Computed values

Within vdW-DF-cx, a neutral Ga vacancy (V(Ga)) (next to 4 Au and 6 Cu) in Au3Cu7Ga4 (space group P-1, No. 2) (28-atom supercell, elemental reference states) (remark: doubtful: it includes the strain energy of another functional's geometry) is found to have an E_f of 1.40 eV. Within PET-MAD-S 1.6 (machine-learned potential), a neutral Ge antisite on the Si site (Ge(Si)) (site 2 of 4) in ordered Sn0.25Si0.25Ge0.5 (space group Cm, No. 8) (32-atom supercell, elemental reference states) is found to have an E_f of -0.07 eV. Within PBEsol, a neutral Ni vacancy in LaZrNi2Ge2 (space group P-3m1) (24-atom cell, from the pure elements) is found to have an E_f of 1.30 eV. A neutral As vacancy (V(As)) (next to 6 Cu and 1 Mg) in MgCuAs (space group P3m1, No. 156) (54-atom supercell, elemental reference states) was studied in r2SCAN+rVV10, where its E_f equals 2.17 eV. A neutral Cd antisite on the Te site (Cd(Te)) (next to 4 Cd) in Cd5Zn3Se6Te2 (space group R3m, No. 160) (48-atom supercell, elemental reference states) was studied in rev-vdW-DF2 (remark: doubtful: it includes the strain energy of another functional's geometry), where its E_f equals 1.80 eV. Within r2SCAN+D3(BJ)-ATM, a neutral Se vacancy (V(Se)) (next to 1 Sn and 2 Ti) in a sheet of TiSn2Pt2Se10 (30-atom supercell, elemental reference states) (remark: doubtful: it includes the strain energy of another functional's geometry) is found to have an E_f of 1.88 eV. Within PBEsol, a neutral interstitial B atom (B(i)) in Zr3Pt2PdZn3 (space group P31m, No. 157) (27-atom supercell, elemental reference states) is found to have an E_f of 1.12 eV. A neutral Ti vacancy (V(Ti)) in a sheet of HfTiSnS6 (36-atom supercell, elemental reference states) was studied in HSE06 (remark: doubtful: it includes the strain energy of another functional's geometry), where its E_f equals 6.67 eV. A neutral Ge vacancy (V(Ge)) in SnGeSi (space group P-3m1, No. 164) (24-atom supercell, elemental reference states) was studied in r2SCAN (remark: doubtful), where its E_f equals 0.01 eV. A neutral Rh antisite on the Cu site (Rh(Cu)) in Rh3Cu (space group P-6m2, No. 187) (supercell size: 36 atoms, chemical potential limit: Cu-rich) was studied in PBEsol, where its E_f equals -0.06 eV. A neutral Cu antisite on the Hf site (Cu(Hf)) (8-fold site) in Hf5Cu3 (space group P4/mmm, No. 123) (supercell size: 32 atoms, chemical potential limit: Hf-rich) was studied in r2SCAN+SOC (remark: doubtful: it includes the strain energy of another functional's geometry), where its E_f equals 0.97 eV. A neutral Sn vacancy (V(Sn)) (next to 1 Ge and 3 Sn) in ordered Sn0.5Ge0.25Si0.25 (space group P6_3mc, No. 186) (32-atom supercell, elemental reference states) was studied in PBEsol, where its E_f equals 0.40 eV. Within HSE06, a neutral O vacancy (V(O)) in ZnInNO (space group Pca2_1, No. 29) (32-atom supercell, elemental reference states) (remark: doubtful: it includes the strain energy of another functional's geometry) is found to have an E_f of 3.98 eV. Within PET-OMat-S (machine-learned potential), a neutral Ag vacancy (V(Ag)) in Pd6Ag2Ge (space group P-62m, No. 189) (27-atom supercell, elemental reference states) is found to have an E_f of 1.21 eV. A neutral W vacancy (V(W)) in W4MoO12 (space group I4/mmm, No. 139) (34-atom supercell, elemental reference states) was studied in PBEsol (remark: doubtful), where its E_f equals -2.49 eV. Within LDA, a neutral Sn vacancy in UNi2Sn (space group Fm-3m) (32-atom cell, from the pure elements) (remark: doubtful: it includes the strain energy of another functional's geometry) is found to have an E_f of 3.62 eV. A neutral W vacancy (V(W)) (site 2 of 5) in Ta2W5MoN8 (space group P1, No. 1) (32-atom supercell, elemental reference states) was studied in PBEsol, where its E_f equals -1.50 eV. Neutral interstitial N (N(i)) in Hf4ZnN2 (space group P2_1/m, No. 11) (28-atom supercell, elemental reference states) was studied in HSE06 (remark: doubtful: it includes the strain energy of another functional's geometry), where its E_f equals -1.30 eV. A neutral Al antisite on the Nb site (Al(Nb)) (site 2 of 2) in Ti3Nb2Ru6Al (space group Pmm2, No. 25) (24-atom supercell, elemental reference states) was studied in vdW-DF2 (remark: doubtful: it includes the strain energy of another functional's geometry), where its E_f equals -1.87 eV. A neutral Ba vacancy in Ba2PdCuP2 (space group P-6m2) (24-atom cell, from the pure elements) was studied in N12 (remark: doubtful: it includes the strain energy of another functional's geometry), where its E_f equals 3.74 eV. A neutral Al antisite on the Ge site (Al(Ge)) in Co2AlGe (space group Fm-3m, No. 225) (32-atom supercell, elemental reference states) was studied in HSE06 (remark: doubtful: it includes the strain energy of another functional's geometry), where its E_f equals -0.87 eV. A neutral interstitial O atom (O(i)) in RuRh3Al4 (space group Pmmm, No. 47) (32-atom supercell, elemental reference states) was studied in r2SCAN+D3(BJ), where its E_f equals 0.87 eV. Within PBEsol, a neutral Al vacancy in Ti2MoAlC2 (space group P63mc) (48-atom cell, from the pure elements) is found to have an E_f of 3.18 eV. A neutral interstitial C atom (C(i)) in TiNi2Si2 (space group I4/mmm, No. 139) (25-atom supercell, elemental reference states) was studied in r2SCAN, where its E_f equals 1.92 eV. A neutral Ni vacancy (V(Ni)) in Ta2Pd9Ni (space group P4/mmm, No. 123) (48-atom supercell, elemental reference states) was studied in PBEsol, where its E_f equals 0.58 eV. A neutral Cd antisite on the Pb site (Cd(Pb)) (site 1 of 3) in Pb3CdSSe3 (space group P1, No. 1) (32-atom supercell, elemental reference states) was studied in r2SCAN, where its E_f equals 0.12 eV. Within optB86b-vdW, a neutral Tl interstitial in YTlGeBr6 (space group P312) (27-atom cell, from the pure elements) (remark: doubtful: it includes the strain energy of another functional's geometry) is found to have an E_f of 1.33 eV. A neutral Ti vacancy (V(Ti)) in Ti6Al2N (space group Fm-3m, No. 225) (36-atom supercell, elemental reference states) was studied in PBEsol, where its E_f equals 2.58 eV. Within r2SCAN+rVV10, a neutral Co-on-V antisite in VCo2Ga3 (space group P4/mmm) (24-atom cell, from the pure elements) (remark: doubtful) is found to have an E_f of 0.33 eV. A neutral Ag antisite on the Au site (Ag(Au)) in CaYAuAg (space group F-43m, No. 216) (32-atom supercell, elemental reference states) was studied in r2SCAN, where its E_f equals 1.17 eV. Within PBEsol, a neutral Ca antisite on the Cu site (Ca(Cu)) in quadruple perovskite CaCu3Mn4O12 (40-atom supercell, elemental reference states) (remark: doubtful) is found to have an E_f of -4.13 eV. A neutral Cu interstitial in CsCaMnCl6 (space group C2) (27-atom cell, from the pure elements) was studied in HSE06 (remark: doubtful: it includes the strain energy of another functional's geometry), where its E_f equals -1.75 eV.